crystal	system	functional	remark	Rice-Wang strengthening energy per solute atom (positive = strengthening, negative = embrittling), solute in its most stable site on either fracture surface [eV]
H dopant at the fcc-Cu Σ27[1-10](115) STGB	1 solute atom per 1.00 nm²	PBEsol	only its sign in r2SCAN was checked against measurements	-0.56